Simulation summary

Crystal & System & Functional & Remark & Result \\
\hline
amorphous mixed oxide of indium, gallium and zinc in the atomic proportions 2:2:1 & Zn atom (bonded to 4 O at 1.93 to 2.14 Å), no defects, quench #3 & DFT (r2SCAN) & such values missed their lab check; a learned potential made the glass & ⁶⁷Zn quadrupole coupling constant (C_Q) 20.7 MHz; electric field gradient asymmetry parameter 0.86 \\
amorphous mixed oxide of indium, gallium and zinc in the atomic proportions 1:3:2 & Zn atom (neighbours O at 1.92, 1.95, 1.98 and 2.01 Å; nearest metal Ga at 3.01 Å; 3.26 Å from the defect) at an O vacancy (charge +2; the missing O was bonded to 1 In, 1 Ga and 1 Zn; nearest metals Zn at 2.4 Å, In at 2.5 Å, Ga at 2.8 Å, Zn at 3.1 Å and Zn at 3.3 Å) & DFT (r2SCAN) & such values missed their lab check; a learned potential made the glass & ⁶⁷Zn quadrupole coupling constant (C_Q) 16.4 MHz; electric field gradient asymmetry parameter 0.85 \\
amorphous mixed oxide of indium, gallium and zinc in the atomic proportions 1:1:4 & Zn atom (bonded to 4 O at 1.90 to 2.10 Å) (the higher in coupling of 2 such), no defects, quench #2 & r2SCAN with semicore states & such values missed their lab check; a learned potential made the glass & ⁶⁷Zn quadrupole coupling constant (C_Q) 30.7 MHz \\
amorphous InGaZnO4 of low density (4.75 g/cm³) & Zn atom (bonded to 4 O; 3.05 Å from the defect) at interstitial H (charge -1; as a hydroxyl; nearest metals Zn at 2.5 Å, In at 2.6 Å, Zn at 2.6 Å, In at 3.0 Å and Zn at 3.0 Å) & HSE06 on r2SCAN geometries & such values missed their lab check; a learned potential made the glass; it may ionize in a larger cell; metals trap two of the electrons, and in HSE06 such forms are almost never as stable as charge +1 & ⁶⁷Zn quadrupole coupling constant (C_Q) -23.0 MHz \\
non-crystalline Ga-Zn oxide of metal composition Ga:Zn = 1:2 & Zn atom (bonded to 4 O at 1.92 to 2.13 Å), no defects, quench #1 & DFT (r2SCAN) & such values missed their lab check; a learned potential made the glass & ⁶⁷Zn quadrupole coupling constant (C_Q) 23.4 MHz; electric field gradient asymmetry parameter 0.69 \\
amorphous In-Ga-Zn oxide (In:Ga:Zn = 4:2:3) & Zn atom (bonded to 4 O; 2.90 Å from the defect) at interstitial H (charge +1; as a hydroxyl; nearest metals In at 2.6 Å, In at 2.7 Å, Zn at 2.9 Å, In at 3.2 Å and In at 3.3 Å) & LAK on r2SCAN geometries & such values missed their lab check; a learned potential made the glass & ⁶⁷Zn quadrupole coupling constant (C_Q) 37.9 MHz \\
amorphous mixed oxide of indium, gallium and zinc in the atomic proportions 5:1:6 & Zn atom (bonded to 4 O; 2.55 Å from the defect) at an O vacancy holding two H (charge +2; as one H on metal and a hydroxyl; the missing O was bonded to 2 In and 1 Ga; nearest metals Ga at 1.7 Å, In at 2.1 Å, Zn at 3.2 Å, In at 3.3 Å and Zn at 3.4 Å) & LAK on r2SCAN geometries & such values missed their lab check; a learned potential made the glass & ⁶⁷Zn quadrupole coupling constant (C_Q) 12.1 MHz \\
amorphous mixed oxide of indium, gallium and zinc in the atomic proportions 2:1:1 & Zn atom (bonded to 5 O; to 4 O without the defect; 2.99 Å from the defect) at an O vacancy (charge +2; the missing O was bonded to 2 In and 1 Ga; nearest metals In at 2.2 Å, Ga at 2.7 Å, Zn at 2.7 Å, In at 2.7 Å and Zn at 3.0 Å) & DFT (r2SCAN) & such values missed their lab check; a learned potential made the glass & ⁶⁷Zn quadrupole coupling constant (C_Q) 22.3 MHz; electric field gradient asymmetry parameter 0.80 \\
amorphous In-Zn oxide (In:Zn = 1:3) & Zn atom (bonded to 4 O; 3.46 Å from the defect) at an O vacancy holding one H (charge +1; as H on metal; the missing O was bonded to 2 In and 2 Zn; nearest metals Zn at 1.8 Å, In at 2.2 Å, In at 2.4 Å, Zn at 2.6 Å and Zn at 3.0 Å) & HSE06 on r2SCAN geometries & such values missed their lab check; a learned potential made the glass & ⁶⁷Zn quadrupole coupling constant (C_Q) 18.9 MHz \\
amorphous In-Zn oxide (In:Zn = 1:5) & Zn atom (bonded to 4 O; to 5 O without the defect; 2.55 Å from the defect) at an O vacancy (charge +2; the missing O was bonded to 3 In and 2 Zn; nearest metals In at 2.5 Å, In at 2.5 Å, Zn at 2.5 Å, In at 2.6 Å and Zn at 2.7 Å) & HSE06 on r2SCAN geometries & such values missed their lab check; a learned potential made the glass & ⁶⁷Zn quadrupole coupling constant (C_Q) 15.5 MHz \\
amorphous mixed oxide of indium, gallium and zinc in the atomic proportions 1:1:2 & Zn atom (neighbours O at 1.88, 1.88 and 2.01 Å; nearest metal Zn at 2.91 Å; 1.94 Å from the defect) at an O vacancy (charge +2; the missing O was bonded to 1 Ga and 2 Zn; nearest metals Zn at 1.9 Å, Zn at 2.1 Å, Ga at 2.6 Å, Ga at 3.1 Å and Zn at 3.2 Å) & HSE06 on r2SCAN geometries & such values missed their lab check; a learned potential made the glass & ⁶⁷Zn quadrupole coupling constant (C_Q) 45.9 MHz; electric field gradient asymmetry parameter 0.74 \\
amorphous mixed oxide of indium, gallium and zinc in the atomic proportions 1:3:6 & Zn atom (bonded to 4 O; 3.31 Å from the defect) at an O vacancy holding two H (charge 0; as two H on metals; the missing O was bonded to 1 In, 1 Ga and 2 Zn; nearest metals Ga at 1.8 Å, Zn at 1.8 Å, Zn at 2.5 Å, In at 2.9 Å and Zn at 3.5 Å) & HSE06 on r2SCAN geometries & such values missed their lab check; a learned potential made the glass; includes a lasting rearrangement of the glass & ⁶⁷Zn quadrupole coupling constant (C_Q) 18.5 MHz \\
amorphous In-Ga-Zn oxide (In:Ga:Zn = 3:1:1) & Zn atom (bonded to 4 O at 1.99 to 2.06 Å), defect-free, quenched sample 2 & DFT (r2SCAN) & such values missed their lab check; a learned potential made the glass & ⁶⁷Zn quadrupole coupling constant (C_Q) 21.3 MHz; electric field gradient asymmetry parameter 0.48 \\
amorphous mixed oxide of indium, gallium and zinc in the atomic proportions 3:1:2 & Zn atom (bonded to 4 O; 3.66 Å from the defect) at interstitial H (charge -1; as H on metal; nearest metals In at 1.7 Å, In at 3.1 Å, In at 3.3 Å, Ga at 3.6 Å and Zn at 3.7 Å) & DFT (r2SCAN) & such values missed their lab check; a learned potential made the glass; usually not the lowest form at this charge & ⁶⁷Zn quadrupole coupling constant (C_Q) 27.6 MHz; electric field gradient asymmetry parameter 0.49 \\
amorphous mixed oxide of indium, gallium and zinc in the atomic proportions 2:1:3 & Zn atom (bonded to 4 O; 3.50 Å from the defect) (the lower in coupling of 2 such) at interstitial H (charge -1; as H on metal; nearest metals In at 1.8 Å, In at 2.5 Å, In at 2.9 Å, In at 3.2 Å and Zn at 3.3 Å) & LAK on r2SCAN geometries & such values missed their lab check; a learned potential made the glass; usually not the lowest form at this charge; the sign means little, as η is near 1 & ⁶⁷Zn quadrupole coupling constant (C_Q) 19.5 MHz \\
amorphous In-Zn oxide (In:Zn = 1:1) & Zn atom (bonded to 4 O; 3.24 Å from the defect) at an O vacancy (charge +2; the missing O was bonded to 1 In and 3 Zn; nearest metals Zn at 1.9 Å, In at 2.1 Å, Zn at 2.2 Å, Zn at 3.1 Å and Zn at 3.2 Å) & LAK on r2SCAN geometries & such values missed their lab check; a learned potential made the glass & ⁶⁷Zn quadrupole coupling constant (C_Q) 25.0 MHz \\